DFT results

Formula & Symmetry & Case & experiment & Method & Remark & Result \\
\hline
L12 Ni3Sn & Pm-3m & - & - & LDA & - & DOS within ~0.4 eV of E$_{F}$ 0.892 states/eV per atom \\
Mn$_{2}$GdSi$_{2}$ & I4/mmm & - & saturation moment per atom 0.874 μB (ThCr2Si2 type, powder, 4.2 K, at 20 kOe, Faraday method) & HSE & - & net magnetization 2.80 μB/atom \\
CdNaSbS$_{3}$ & C2/c & (110) facet, slab thickness = 8.5 Å & - & r²SCAN & - & surface energy σ 0.38 J m-2 \\
AlAgCu$_{4}$Co$_{2}$ & Pmm2 & - & - & r²SCAN & doubtful & spin polarization P close to the Fermi level -25.82 % \\
ZnPd$_{4}$Sr$_{2}$P$_{3}$ & C222 & lithium-on-palladium substitution (site 1 of 3), substituted fraction x = 1/12 & - & r²SCAN & - & substitutional energy -0.34 eV \\
Ni$_{4}$PdPt & F$\bar{4}$3m & neutral nickel vacancy defect, 24-atom simulation cell & - & r²SCAN & - & spin polarization P close to the Fermi level -75.28 %; largest on-site spin moment 0.975 μB \\
Al$_{3}$PtMg$_{3}$Ge$_{2}$ & P$\bar{6}$2m & (10$\bar{1}$0) facet, slab thickness = 11.7 Å & - & GGA-PBEsol & - & DOS within ~0.2 eV of E$_{F}$ 0.227 states/eV per atom \\
Zr$_{3}$MgN & Pmmm & neutral interstitial boron atom, 30 atoms per supercell, pure elements as reference & - & HSE & doubtful: it includes the strain energy of another functional's geometry & E$_{form}$ -0.61 eV \\